First-principles data

[r2SCAN+rVV10] RbKPuBr6 (space group P-31c): valence band effective density of states Nv at 300 K = 2.4e+20 cm^-3, valence-band separation Ev1 − Ev2 within the VBM spin channel = 0.00 eV, energy separation between the spin-up and spin-down valence-band maxima = 0.32 eV
[DFT (r2SCAN)] BaRh2SnAs (space group I4mm): bulk modulus B0 = 68 GPa
[DFT (r2SCAN)] HfNb2Sb (space group Cmcm): worst-axis ρ0λ = 30.8 ×10⁻¹⁶ Ω m²
[r2SCAN+rVV10] Rb2NaNbSe4 (space group Fddd): conduction-band effective mass = 1.60 mₑ
[DFT (r2SCAN)] beta-YbPdSn: shear modulus = 28.4 GPa, E = 76.6 GPa, transverse contraction ratio = 0.35, density ρ = 10 g/cc, incompressibility K = 82.2 GPa, elastic anisotropy index Aᵁ = 0.39
[DFT (r2SCAN)] YTiC2 (space group P6_3/mmc): worst-axis ρ0λ = 21.1 ×10⁻¹⁶ Ω m²
[DFT (r2SCAN)] CaPd9Bi2 (space group P4/mmm): shear modulus = 45.7 GPa, E = 123 GPa, transverse contraction ratio = 0.34, density ρ = 11.4 g/cc, incompressibility K = 131 GPa, elastic anisotropy index Aᵁ = 0.27
[r2SCAN + SOC] C2H8N4O4Se (space group P-1): energy separation of the spin-split valence bands = 0.00 meV, valence-band spin-splitting coefficient α = 0.00 eV Å, SOC-induced conduction-band spin splitting = 0.00 meV, spin-splitting parameter α of the conduction band = 0.00 eV Å
[r2SCAN+rVV10] SnSO4 (space group Pnma): 5s-projected electron count per Sn site in the occupied bands = 1.8, Sn 5s-band center vs. VBM (occupied states) = -2.96 eV, 5p-projected electron count per Sn site in the occupied bands = 0.9, Sn 5p-band center vs. VBM (occupied states) = -4.17 eV, 3p-projected electron count per S site in the occupied bands = 1.2, S 3p-band center vs. VBM (occupied states) = -6.90 eV
[DFT (r2SCAN)] CuNiSe4 (space group C2/m): 3d-projected electron count per Cu site in the occupied bands = 9.5, occupied Cu 3d band center relative to the Fermi level = -3.34 eV, 3d-projected electron count per Ni site in the occupied bands = 8.6, occupied Ni 3d band center relative to the Fermi level = -2.71 eV, 4p-projected electron count per Se site in the occupied bands = 4.3, occupied Se 4p band center relative to the Fermi level = -3.70 eV
[DFT (r2SCAN)] LaPd3Rh4O12 (space group Im-3): ⟨V_Bader⟩(La) = 15.8 Å^3, ⟨V_Bader⟩(Pd) = 13.7 Å^3, ⟨V_Bader⟩(Rh) = 10.9 Å^3, ⟨V_Bader⟩(O) = 9.7 Å^3
[DFT (r2SCAN)] Hf3Zr3MnSn2 (space group P-62m): size of the spin moment per manganese atom with spin-orbit interaction included = 2.77 Bohr magnetons, total ms (with SOC) = 2.80 μB per formula unit
[r2SCAN shifted to the HSE06 gap] ThOsH6 (space group R-3m): optical absorption edge at 1 μm⁻¹ (direct transitions only) = 3.69 eV, calculated onset–gap separation (E_onset − E_gap) = 0.48 eV, optical absorption edge at 10 μm⁻¹ (direct transitions only) = 3.83 eV, α_dir(589 nm) = 0.00 per μm, theoretical maximum power conversion efficiency of a 0.5 μm thick solar cell from direct absorption = 0.5 %
[DFT (r2SCAN)] Ag4GaSn (space group Imma): unscreened Drude ħω_p = 5.45 eV, lowest principal unscreened plasma frequency = 4.55 eV, lowest-energy plasmon = 10.44 eV, plasmonic quality factor −ε1/ε2 at 633 nm = 0.52, opaque-surface solar absorptance α_sol = 27 %, T_vis of a 10 nm film = 21 %
[DFT (r2SCAN)] Sr2Ni7 (space group R-3m): N_4d(EF) of Sr in states/(eV·Sr atom) = 0.19, N_3d(EF) of Ni in states/(eV·Ni atom) = 0.75
[hybrid DFT (HSE06)] Na2MgSn2S6 (space group C2/m): calculated direct band gap = 2.85 eV, calculated SOC-corrected band gap = 2.58 eV, calculated direct band gap with SOC = 2.85 eV
[r2SCAN + SOC] RbBaGaF6 (space group P-31c): energy separation of the spin-split valence bands = 0.00 meV, valence-band spin-splitting coefficient α = 0.00 eV Å, SOC-induced conduction-band spin splitting = 0.00 meV, spin-splitting parameter α of the conduction band = 0.00 eV Å
[DFT (r2SCAN)] Ta4GeC2P (space group P-6m2): mean Bader effective charge QB of Ta = 1.60 e, mean Bader effective charge QB of Ge = -1.03 e, mean Bader effective charge QB of C = -2.00 e, mean Bader effective charge QB of P = -1.38 e
[DFT (r2SCAN)] Mg2Pd3Zn6 (space group P-1): R at λ = 450 nm = 57 %, R at λ = 550 nm = 62 %, R at λ = 633 nm = 68 %, R at λ = 650 nm = 69 %
[r2SCAN+rVV10] Cs3Ce3ThTe8 (space group R-3m): net magnetic moment μ = 0.2 Bohr magnetons per atom
[DFT (r2SCAN)] Ti12NiAl3 (space group P4/mmm): atomic volume = 16 Å³ per atom
[r2SCAN+rVV10 shifted to the HSE06 gap] Rb2NaInP2 (space group Ibam): RI at 589 nm (along a) = 2.87, index of refraction along b at a wavelength of 589 nm = 2.93, nc(589 nm) = 3.09
[r2SCAN+rVV10] Sr2AcPaAs4 (space group P2/m): effective mass mn* for electrons 3° away from [101] = 0.36 mₑ, me*[010] = 0.43 mₑ, effective mass mn* for electrons 3° away from [10−1] = 1.9 mₑ
[DFT (r2SCAN)] Mg4PdPt2Au (space group R-3m): unscreened Drude ħω_p = 7.30 eV, lowest principal unscreened plasma frequency = 7.14 eV, lowest-energy plasmon = 14.76 eV, plasmonic quality factor −ε1/ε2 at 633 nm = 1.0, opaque-surface solar absorptance α_sol = 21 %, T_vis of a 10 nm film = 30 %